DFT results

La2Ag3InAl4 (P-4m2, no. 115), Li at the Ag position (5-fold site), 1 out of 12 by r2SCAN meta-GGA -> substitution energy 0.76 eV
IrCo2Ga (F-43m, no. 216), Zn at the Co position (next to 4 Co and 4 Ir), 1 out of 16 by DFT (PBEsol) -> substitution energy -0.59 eV
Pt4S4Se3Te (Pm), Bi substituting for S (site 3 of 4), 1 in 8 by DFT-LDA (remark: doubtful: it includes the strain energy of another functional's geometry) -> substitution energy 0.87 eV
Zr5Si4 (P63/mcm), As substituting for Si (13-fold site), 1 in 16 by MACE-MPA-0 (machine-learned potential) -> substitution energy -0.39 eV
Bi5SbSe2Te7 (P1, no. 1), I at the Se position (next to 6 Bi), 1 out of 4 by DFT-LDA (remark: doubtful: it includes the strain energy of another functional's geometry) -> substitution energy 0.15 eV
ordered HfS0.5Te1.5 (Pm, no. 6), P at the Te position (site 2 of 3), 1 out of 12 by PET-OMat-S (machine-learned potential) (remark: doubtful: it includes the strain energy of another functional's geometry) -> substitution energy 0.71 eV
Zr3Au2Al (Fd-3m), Sc substituting for Zr, 1 in 12 by r2SCAN meta-GGA -> substitution energy -0.44 eV
MgRh2PdB (P2/m, no. 10), Cu at the Pd position, 1 out of 6 by MACE-MPA-0 (machine-learned potential) -> substitution energy 0.61 eV
Ca4Ag3Ge (R-3m), Bi substituting for Ge, 1 in 4 by r2SCAN meta-GGA -> substitution energy -0.47 eV
La4SbP2Se (P2/m, no. 10), C at the P position (site 1 of 2), 1 out of 8 by PET-OMat-S (machine-learned potential) -> substitution energy 3.88 eV
Ba4ScBi3O12 (Im-3m), Fe substituting for Bi, 1 in 6 by HSE06 hybrid DFT -> substitution energy -2.50 eV
anti-bixbyite magnesium nitride, Na at the Mg position, 1 out of 24 by HSE06 hybrid DFT (remark: doubtful: it includes the strain energy of another functional's geometry) -> substitution energy 3.72 eV
HfTaSe2Te2 (P2/m), Bi substituting for Hf, 1 in 4 by r2SCAN meta-GGA (remark: doubtful: it includes the strain energy of another functional's geometry) -> substitution energy 3.37 eV
ScSbSeTe2, Bi substituting for Se in a sheet, 1 in 4 by N12 -> substitution energy 2.41 eV
SnZrNb2S8 (P3m1, no. 156), Pb at the Sn position, 1 out of 4 by vdW-DF2 (remark: doubtful: it includes the strain energy of another functional's geometry) -> substitution energy 1.24 eV
Ni7Si (Fm-3m, no. 225), In at the Si position, 1 out of 4 by r2SCAN meta-GGA (remark: doubtful) -> substitution energy 1.77 eV